Task: estimate the PET-MAD-S 1.6 (machine-learned potential) result for Ra2SeF2 [I4/mmm].
Answer: frequency of the lowest Γ-point optical mode (negative values denote imaginary frequencies) 42.21 cm-1